Sb3Se2 (space group R-3m), (0001) in-plane biaxial strain of -2.4% by r2SCAN+SOC => N(E) within ~0.2 eV of E_F 0.562 states/eV per atom, average of the two in-plane principal stresses (tension taken as positive) -1.631 GPa
NiAs-type scandium monotelluride by DFT-HSE06 => N(E) within ~0.2 eV of E_F 0.457 states/eV per atom, average band velocity magnitude at E_F 5.171 10⁵ m/s
hexagonal SnNi3, -1.2% [1-100] uniaxial strain by DFT-r2SCAN => N(E) within ~0.2 eV of E_F 0.568 states/eV per atom, elastic strain energy 1.315 meV/atom, longitudinal stress in uniaxial tension (+) or compression (−) -2.800 GPa
CuSiP2 (space group P-4m2) by DFT-r2SCAN => N(E) within ~0.2 eV of E_F 0.335 states/eV per atom, average band velocity magnitude at E_F 4.976 10⁵ m/s, polarization-averaged intraband plasma energy 3.793 eV, ω_p (basal plane) 4.254 eV, Drude plasma energy ħω_p along the c axis 2.640 eV, directionally averaged resistivity–mean free path product 19.27 10⁻¹⁶ Ω m²